Computed values

When Ba₂TlNaBr₆ [R3, rhombohedral] is calculated with LAK (remark: doubtful: it includes the strain energy of another functional's geometry), the E_f is -2.18 eV per atom.